Crystal & Symmetry & Functional & Remark & Energy relative to the composition-weighted average of Sb$_{6}$TeO$_{12}$ and Lu$_{6}$TeO$_{12}$ in their R-3 forms [meV per atom] \\
\hline
LuSb₅TeO₁₂ & P1 & r²SCAN+D3(BJ) & - & 25.25 \\
Lu3Sb3TeO12 & P1 & r²SCAN+rVV10 & doubtful: it includes the strain energy of another functional's geometry & 38.46 \\
triclinic Lu$_{5}$SbTeO$_{12}$ & P1 & SOGGA11 & doubtful: it includes the strain energy of another functional's geometry & 28.03 \\